Calculated properties

formula & space group & case & theory & V/N [Å³ per atom] \\
\hline
Zr$_2$Sr$_2$P$_3$Cl$_3$ & Amm2 & - & GGA-PBE & 25.1 \\
VTaLi$_2$O$_6$ & R3 & - & revPBE & 10.7 \\
HfYN$_2$ & P4/mmm & - & PET-OMat-S (machine-learned potential) & 13.0 \\
AlGaInP$_3$ & P3m1 & -1.5% strain applied along the [1-100] axis & PET-OMAD-S (machine-learned potential) & 21.8 \\
Si$_2$GeC & P-4m2 & -1.6% strain applied along the [110] axis & GGA-PBE & 15.2 \\
Pt$_2$Co$_3$Fe$_5$ & P4/mmm & - & DFT-LDA & 11.6 \\
Si$_3$CGe$_2$ & P3m1 & - & GFN1-xTB (tight binding) & 18.9 \\
InBaAs & P3m1 & - & GGA-PBE & 33.9 \\